Calculated properties

Mg6In2N in P4/mmm; r2SCAN+D3(BJ); DOS within ~0.4 eV of EF 0.299 states/eV per atom
CsLiMgS2 in I-4m2, neutral vacant cesium site, 25-atom cell, from the pure elements; r2SCAN+D4; E_f 4.26 eV
ZrMnZn4 in F-43m; PBEsol+DMFT; maximum dynamically screened moment of a d shell in the paramagnetic state 1.672 μ_B; maximum equal-time d-shell moment 2.561 μ_B; quasiparticle mass enhancement 2.610
Hf2PSe2 in R-3m, niobium on the hafnium site, 1 in 14; HSE06+D3(BJ); substitution energy E_sub 1.34 eV
MgMnRhPt(110) in F-43m, 8.6 Å film; DFT-PBEsol; avg. NN distance rNN 2.599 angstrom; distance between the top and bottom atomic planes of the slab 7.091 angstrom; shortest interatomic distance 2.556 angstrom
Bi2SSeI2 in Pm, freestanding sheet, 2 layers; HSE06+D3 (remark: doubtful); IP 6.45 eV
Hf3TiBi2P2 in P3m1, antimony on the bismuth site (next to 6 Hf), 1 in 8; rev-vdW-DF2; DOS within ~0.4 eV of EF 0.361 states/eV per atom
Zr5Si3N in P-31m, neutral Zr vacancy (17-fold site), 54-atom cell; DFT-PBEsol; DOS within ~0.4 eV of EF 0.458 states/eV per atom
MnFePd3Ni3 in P4mm, silver on the manganese site, 1 in 4; DFT-PBEsol; a-axis length 3.739 angstrom; cell length c 7.214 angstrom; average distance from the impurity site to the 12 nearest atoms 2.705 angstrom; relative change in mean atomic volume 0.810 %
BaIr4In6(001) in I-42m, 9.9 Å film; optB88-vdW; work function 3.87 eV
Cr2Rh3Zn(101) in P4/mmm, 11.3 Å film; DFT-PBEsol (remark: doubtful); DOS within ~0.2 eV of EF 1.075 states/eV per atom; spin polarization around the Fermi energy 41.76 %; largest atomic spin magnetic moment 2.136 μ_B
Co3Al in P-6m2; PBEsol+DMFT; maximum dynamically screened moment of a d shell in the paramagnetic state 0.833 μ_B; maximum equal-time d-shell moment 1.637 μ_B; quasiparticle mass enhancement 2.046
SrCa5Mg4 in P4/mmm; DFT-PBEsol; bulk modulus K 23 GPa
Ca2LaZn3(110) in P4/mmm, 10.2 Å film; DFT-PBEsol; specific surface energy 0.78 J m-2
SnMoS3Se in C2/m; v2-sregTM; DOS within ~0.4 eV of EF 0.455 states/eV per atom
Hf3Rh2In3 in P-62m, platinum on the rhodium site, 1 in 6; AM05 (remark: doubtful: it includes the strain energy of another functional's geometry); substitution energy E_sub -0.39 eV